Calculated properties

[r2SCAN+rVV10] glassy boron silicon aluminum zinc oxide (Si/(B+Si+Al+Zn) = 0.22, Al/(B+Si+Al+Zn) = 0.16, Zn/(B+Si+Al+Zn) = 0.1) (remark: a learned potential made the glass): gravimetric density = 2.433 g/cm3, Young's modulus (Y) = 50.841 GPa, average number of nearest neighbors per cation = 3.584, average bond length = 1.590 Å, formation energy per atom = -2.636 eV atom⁻¹
[r2SCAN+rVV10] glassy titanium niobium bismuth oxide (Nb/(Ti+Nb+Bi) = 0.2, Bi/(Ti+Nb+Bi) = 0.06) (remark: a learned potential made the glass): constant-volume specific heat (harmonic approximation, 100 K) = 0.212 J/g·K, constant-volume specific heat (harmonic approximation, 150 K) = 0.336 J/g·K, constant-volume specific heat (harmonic approximation, 200 K) = 0.435 J/g·K, constant-volume specific heat (harmonic approximation, 250 K) = 0.509 J/g·K, constant-volume specific heat (harmonic approximation, 300 K) = 0.564 J/g·K, constant-volume specific heat (harmonic approximation, 400 K) = 0.635 J/g·K
[r2SCAN] a-Ta-Si (26 at.% Si, balance Ta) (remark: a learned potential made the glass): constant-volume specific heat (harmonic approximation, 500 K) = 0.171 J/g·K, constant-volume specific heat (harmonic approximation, 600 K) = 0.173 J/g·K
[r2SCAN+rVV10] glassy tantalum niobium zirconium oxide (Nb/(Ta+Nb+Zr) = 0.24, Zr/(Ta+Nb+Zr) = 0.22) (remark: a learned potential made the glass): gravimetric density = 6.247 g/cm3, Young's modulus (Y) = 93.270 GPa, average number of nearest neighbors per cation = 5.706, average bond length = 1.997 Å, formation energy per atom = -3.106 eV atom⁻¹